Simulation summary

compound, symmetry, method, mean plasma frequency [eV]
Sr4Te3, "R-3m, rhombohedral", "r2SCAN, from the Fermi surface", 1.13